Calculated properties

crystal; space group; case; theory; remark; result; experimental value
Ti₃CoS₆; No. 148; (11-20) surface, 11.5 Å thin film; r²SCAN; -; DOS near EF (about ±0.2 eV) 0.514 states/eV per atom; -
CaRuCuSi₂; No. 119; (1 0 0) surface, 9.9 Å thin film; PBEsol; -; DOS near EF (about ±0.2 eV) 0.498 states/eV per atom; -
UBi2; P4/nmm; -; PBEsol+SOC; not the ground state; "DOS near EF (about ±0.2 eV) 1.956 states/eV per atom; maximum local spin moment 1.532 μ_B; maximum absolute local orbital moment 2.546 μ_B"; ordered moment = 2.1 μB (for U, 80 K)
CaPt₂Ga₂; No. 139; (1 0 0) surface, 8.2 Å thin film; LDA; -; DOS near EF (about ±0.2 eV) 0.448 states/eV per atom; -
RuNi₂Al₃; No. 123; -; HSE06; -; DOS near EF (about ±0.2 eV) 0.238 states/eV per atom; -
Sc₅Ru₄Rh; No. 123; (1 1 0) surface, 9.0 Å thin film; r²SCAN; -; DOS near EF (about ±0.2 eV) 0.787 states/eV per atom; -
In₅AsSb₄; No. 166; (11-20) surface, 8.4 Å thin film; rev-vdW-DF2; -; DOS near EF (about ±0.2 eV) 0.600 states/eV per atom; -
TaW₃; No. 71; (0 1 0) surface, 6.7 Å thin film; LDA; doubtful; DOS near EF (about ±0.2 eV) 0.931 states/eV per atom; -
AgCu₂Al₂; No. 127; (1 0 1) surface, 10.3 Å thin film; LDA; -; DOS near EF (about ±0.2 eV) 0.331 states/eV per atom; -
Ca₆O₅F; No. 12; (0 1 0) surface, 15.2 Å thin film; PBEsol; -; DOS near EF (about ±0.2 eV) 0.154 states/eV per atom; -
MgAu₄Zn₂Al; No. 166; -; SG4; -; DOS near EF (about ±0.2 eV) 0.253 states/eV per atom; -
Zr₃CoGe₂; No. 62; (0 0 1) surface, 15.6 Å thin film; r2SCAN+rVV10; -; DOS near EF (about ±0.2 eV) 0.731 states/eV per atom; -